{"compound": "low-density amorphous InGaZnO4 (4.75 g/cm³) with one O atom replaced by F", "system": "mean value over the sites", "method": "HSE06 + transition-state theory with r²SCAN prefactors", "remark": "a learned potential made the glass; not checked against measurements; a lower hop is often missed; one hop doesn't show how mobile it is", "log10 of the lowest-barrier hop rate per second, charge +1, F moving to another site, at 100 °C": -8.6, "log10 of the lowest-barrier hop rate per second, charge +1, F moving to another site, at 250 °C": -2.3, "log10 of the lowest-barrier hop rate per second, charge +1, F moving to another site, at 400 °C": 1.2}
{"compound": "interstitial O in amorphous In-Ga-Zn-O with an In:Ga:Zn atomic ratio of 1:2:1", "system": "mean value over the sites", "method": "DD-PBE0 + transition-state theory with r²SCAN prefactors", "remark": "a learned potential made the glass; not checked against measurements; it may sooner change its charge at most sites; a lower hop is often missed", "log₁₀(k/s⁻¹) for lowest-barrier transfer of the O–O bond to a new O pair, q = 0, 100 °C": -8.9, "log₁₀(k/s⁻¹) for lowest-barrier transfer of the O–O bond to a new O pair, q = 0, 250 °C": -2.6, "log₁₀(k/s⁻¹) for lowest-barrier transfer of the O–O bond to a new O pair, q = 0, 400 °C": 0.9}
{"compound": "interstitial O in amorphous In-Ga-Zn-O with an In:Ga:Zn atomic ratio of 4:2:3", "system": "mean value over the sites", "method": "HISS + transition-state theory with r²SCAN prefactors", "remark": "a learned potential made the glass; not checked against measurements; it may sooner change its charge at some sites; a lower hop is often missed", "log10 of the lowest-barrier hop rate per second, charge -2, spare oxide ion moving on, at 100 °C": 3.5, "log10 of the lowest-barrier hop rate per second, charge -2, spare oxide ion moving on, at 250 °C": 6.2, "log10 of the lowest-barrier hop rate per second, charge -2, spare oxide ion moving on, at 400 °C": 7.7}
{"compound": "interstitial H in amorphous Al-Sn-Zn-O with an Al:Sn:Zn atomic ratio of 1:2:4", "system": "mean value over the sites", "method": "HISS + transition-state theory with r²SCAN prefactors", "remark": "a learned potential made the glass; not checked against measurements; in r2SCAN it would probably ionise first at some sites; leaves out hops that are too fast for the theory, which lowers the mean", "log10 k_hop(100 °C) in s⁻¹, minimum-E_a H migration between metal cations, defect charge -1": 1.4, "log10 k_hop(250 °C) in s⁻¹, minimum-E_a H migration between metal cations, defect charge -1": 4.8, "log10 k_hop(400 °C) in s⁻¹, minimum-E_a H migration between metal cations, defect charge -1": 6.6}
{"compound": "amorphous indium zinc oxide (In:Zn = 1:3 in atomic ratio) with interstitial oxygen", "system": "mean value over the sites", "method": "HSE06 + transition-state theory with r²SCAN prefactors", "remark": "a learned potential made the glass; not checked against measurements; it may sooner change its charge at some sites; a lower hop is often missed", "log10 of the lowest-barrier hop rate per second, charge -2, spare oxide ion moving on, at 100 °C": 3.5, "log10 of the lowest-barrier hop rate per second, charge -2, spare oxide ion moving on, at 250 °C": 6.2, "log10 of the lowest-barrier hop rate per second, charge -2, spare oxide ion moving on, at 400 °C": 7.7}
{"compound": "O vacancy holding one H in amorphous In-Nb oxide (In:Nb = 5:1)", "system": "mean value over the sites", "method": "r²SCAN + transition-state theory", "remark": "a learned potential made the glass; not checked against measurements", "log10 k_hop(100 °C) in s⁻¹, minimum-E_a H migration between metal cations, defect charge +1": -6.1, "log10 k_hop(250 °C) in s⁻¹, minimum-E_a H migration between metal cations, defect charge +1": -0.7, "log10 k_hop(400 °C) in s⁻¹, minimum-E_a H migration between metal cations, defect charge +1": 2.3}
{"compound": "amorphous indium gallium oxide (In:Ga = 2:1 in atomic ratio) with interstitial fluorine", "system": "mean value over the sites", "method": "HSE06 (relaxed in HSE06) + transition-state theory with r²SCAN prefactors", "remark": "a learned potential made the glass; not checked against measurements; a lower hop is often missed; one hop doesn't show how mobile it is; leaves out hops that are too fast for the theory, which lowers the mean", "log10 of the lowest-barrier hop rate per second, charge -1, F moving to another site, at 100 °C": -1.1, "log10 of the lowest-barrier hop rate per second, charge -1, F moving to another site, at 250 °C": 2.9, "log10 of the lowest-barrier hop rate per second, charge -1, F moving to another site, at 400 °C": 5.1}
{"compound": "H_O (one H on an O site) in amorphous In-Al-Zn oxide with In:Al:Zn = 3:1:2", "system": "mean value over the sites", "method": "HSE06 + transition-state theory with r²SCAN prefactors", "remark": "a learned potential made the glass; not checked against measurements; in r2SCAN it would probably ionise first at some sites", "log10 k_hop(100 °C) in s⁻¹, minimum-E_a H migration between metal cations, defect charge +1": -5.0, "log10 k_hop(250 °C) in s⁻¹, minimum-E_a H migration between metal cations, defect charge +1": 0.3, "log10 k_hop(400 °C) in s⁻¹, minimum-E_a H migration between metal cations, defect charge +1": 3.2}
{"compound": "an O vacancy in amorphous In-Ti oxide (In:Ti = 5:1)", "system": "mean over sites", "method": "HSE06 + transition-state theory with r²SCAN prefactors", "remark": "a learned potential made the glass; not checked against measurements; leaves out hops that are too fast for the theory, which lowers the mean", "log10 of the vacancy hop rate (s⁻¹), lowest-barrier hop, charge state +2, 400 °C": 8.7}
{"compound": "doubly H-occupied O vacancy in amorphous indium gallium zinc oxide (In:Ga:Zn = 3:1:2)", "system": "mean value over the sites", "method": "HSE06 + transition-state theory with r²SCAN prefactors", "remark": "a learned potential made the glass; not checked against measurements; a larger cell would probably lower r2SCAN's barrier at most sites", "log10 k, k in s⁻¹, for the lowest-barrier conversion of two H on metals into H2, charge state 0, 100 °C": -1.9, "log10 k, k in s⁻¹, for the lowest-barrier conversion of two H on metals into H2, charge state 0, 250 °C": 2.2, "log10 k, k in s⁻¹, for the lowest-barrier conversion of two H on metals into H2, charge state 0, 400 °C": 4.6}
{"compound": "interstitial Cl in amorphous In-Ga-Zn-O with an In:Ga:Zn atomic ratio of 4:1:1", "system": "mean value over the sites", "method": "HSE06 + transition-state theory with r²SCAN prefactors", "remark": "a learned potential made the glass; not checked against measurements; a lower hop is often missed; one hop doesn't show how mobile it is", "log10 of the lowest-barrier hop rate per second, charge -1, Cl moving to another site, at 100 °C": -8.8, "log10 of the lowest-barrier hop rate per second, charge -1, Cl moving to another site, at 250 °C": -2.5, "log10 of the lowest-barrier hop rate per second, charge -1, Cl moving to another site, at 400 °C": 1.1}